compound & symmetry & case & method & residual resistivity [μΩ cm] & residual resistivity per defect concentration [μΩ cm per % of sites] \\
\hline
aluminum & Fm$\bar{3}$m & randomly placed Ru atoms on Al sites, c = 12.0/100 per lattice site, no phonons, direction-averaged & r2SCAN + Kubo-Greenwood on PBEsol geometries & 71.4 & 5.9 \\
Mo & Im-3m & randomly placed Sb atoms on Mo sites, 12.0 per 100 lattice sites, atoms at rest, averaged over directions & r2SCAN + Kubo-Greenwood on PBEsol geometries & 108 & 9.0 \\
nickel monoaluminide & Pm$\bar{3}$m & randomly placed Ag atoms on Al sites, 11.8 defects per 100 lattice sites, i.e. 24% of the Al sublattice, static lattice, directionally averaged & PBEsol + Kubo-Greenwood & 16.2 & 1.4 \\